At the SevenNet-0 (machine-learned potential) level, BaMgY2O5 (Immm) (remark: without LO-TO splitting) shows a maximum zone-center phonon frequency (no LO-TO splitting) of 780 cm-1.
At the hybrid DFT (HSE06) level, Bi1 Gd2 O2 (Fmmm) shows a net magnetic moment μ of 2.8 μB/atom.
At the hybrid DFT (HSE06) level, BaCdO2 (Pnma) shows a theoretical band gap of 2.3 eV.
According to DFT-LDA, a neutral Se-site vacancy (site 5 of 8) in ordered Sn0.125Ge0.875Se (Pm) (relative to the pure elements, supercell of 32 atoms) has a formation energy E_f of 2.0 eV.
According to DFT (PBEsol), Mg1 Ru2 V1 (P4/mmm) has an elastic stiffness c13 of 119.2 GPa, an elastic stiffness c33 of 223.4 GPa, an elastic stiffness c44 of 77.91 GPa, a Poisson's ratio (Voigt–Reuss–Hill average) of 0.295, a polycrystalline P-wave velocity of 5.940 km/s and a polycrystalline transverse sound velocity of 3.201 km/s.
According to DFT (r2SCAN), Ca on the In site in In1 N1 Ti3 (Pm-3m) (substituted fraction x = 1/8) (remark: doubtful: the moment doesn't fit the electron count, so bands are partly filled on this k-mesh) has a M_tot per cell of 1.511 μB and a maximum local spin moment of 0.306 μB.
According to vdW-DF-cx, full-Heusler TiMn2Ge (Fm-3m) has an electronic density of states near the Fermi level (within about 0.2 eV) of 0.788 states/eV per atom, an avg. Fermi velocity vF of 2.180 10⁵ m/s, a spin polarization P close to the Fermi level of -87.49 % and a maximum local spin moment of 1.163 μB.
According to HISS, a neutral Nb vacancy (next to 12 Nb and 2 Ru) in Nb4Ru (P-1) (35-atom cell) has an electronic density of states near the Fermi level (within about 0.4 eV) of 0.616 states/eV per atom.
According to DFT (r2SCAN), a neutral Al vacancy (site 4 of 5) in Ca2AgAl7 (P4mm) (40-atom cell) has an avg. 1NN radial relaxation around the defect (+ outward, − inward) of -0.030 Å and a maximum change in position of a host atom of 0.261 Å.
At the hybrid DFT (HSE06) level, neutral antisite Zn on the Y sublattice (next to 2 Se, 3 Te and 1 Zn) in Se3 Te4 Y8 Zn1 (R-3m) (relative to the pure elements, supercell of 32 atoms) (remark: doubtful: it includes the strain energy of another functional's geometry) shows a formation energy E_f of 2.1 eV.
At the hybrid DFT (HSE06) level, the (110) surface of ScZrRuIr (F-43m) (9.1 Å film) (remark: doubtful: it includes the strain energy of another functional's geometry) shows a surface formation energy of 2.4 J/m^2.
According to SevenNet-0 (machine-learned potential), YbPd3Pt2 (Cmmm) has a GH of 48.08 GPa, a Hill Young's modulus EH of 129.8 GPa, a frequency of the highest optical mode at Γ in the computed cell of 246.5 cm-1, a Poisson's ratio (Voigt–Reuss–Hill average) of 0.349, a polycrystalline P-wave velocity of 3.940 km/s and a polycrystalline transverse sound velocity of 1.896 km/s.
According to hybrid DFT (HSE06), a (100)-oriented slab of Pd1 Sc2 Si2 (around 13 Å in thickness, indices relative to the ordered structure's axes, outermost Sc exchanged for Lu) has a theoretical band gap of 0.0 eV.
According to SG4, Au1 Pt2 Zn1 (P4/mmm) has an electronic density of states near the Fermi level (within about 0.4 eV) of 0.443 states/eV per atom.
According to hybrid DFT (HSE06), As on the O site (5-fold site) in O4 Sr2 Zr1 (Pbam) (substituted fraction x = 1/16) has a length of lattice vector a of 6.043 Å, a unit-cell edge length b of 11.12 Å, a c-axis lattice parameter of 3.374 Å, a mean shortest interatomic distance from the doping site of 2.662 Å and a volumetric strain based on volume per atom of 8.568 %.
According to DFT (r2SCAN), a neutral Rh-on-Ca antisite in Ca2Rh6B (Fm-3m) (36-atom cell, from the pure elements) has a formation energy E_f of 1.2 eV.